Simulation summary

Within HSE12, Au3Mn2 in #139 (remark: not the ground state) is found to have a total magnetic moment per atom of 1.8 Bohr magnetons per atom.
Within LDA, FeIr7 in #225 (remark: not the ground state) is found to have a total magnetic moment per atom of 0.0 Bohr magnetons per atom.
Within MS2, MnCo2Ge in Fm-3m (at 10 GPa) is found to have a total magnetic moment per atom of 1.2 Bohr magnetons per atom. Experimentally, MnCo2Ge (Heusler, Fm-3m) at ambient pressure has a saturation moment per atom of 1.23 μB.
MnPb4 in Im-3m was studied in LDA, where its total magnetic moment per atom equals 0.7 Bohr magnetons per atom.